Compound & Space group & System & Method & WF [eV] \\
\hline
Th$_3$IrH$_4$O$_4$(100) & Amm2 & - & r²SCAN+rVV10 & 4.12 \\
VRu$_3$Ge$_2$(10-12) & P-3m1 & - & r2SCAN & 4.64 \\
Fe$_2$AlB$_2$ MAB phase(101) & - & - & r2SCAN & 4.85 \\
MnCo(010) & Imma & - & r2SCAN & 4.34 \\
PdHg2Sn & Cmce & (312) surface & r²SCAN+rVV10 & 4.32 \\
Sn$_2$Ge(301) & C2/m & - & r2SCAN & 4.69 \\
V$_2$Mo$_2$C$_3$(31-1) & C2/m & - & r2SCAN & 4.21 \\
NiGa(0001) & P6/mmm & no spin & r2SCAN & 4.57 \\
Heusler ScPd$_2$Pb(211) & - & - & r2SCAN & 3.92 \\
GdCo(11-20) & P6$_3$/mmc & - & r2SCAN & 3.59 \\
VW$_4$Si$_3$(211) & I4/mcm & - & r2SCAN & 4.57 \\
Ru$_3$Rh(10-10) & P6$_3$/mmc & - & r2SCAN & 4.92 \\